fcc Rh(111) with 0.25 ML of Rh adatoms on random lattice sites, mean over 2 configurations, 100 Å² surface unit cell by LAK + Boltzmann transport (remark: the same calculation in r2SCAN missed its lab check) → diffuseness 1 - p of electron scattering (share of drift momentum lost, 0 if specular) 0.905, added resistivity times thickness per surface of a thick film 4.68 μΩ cm nm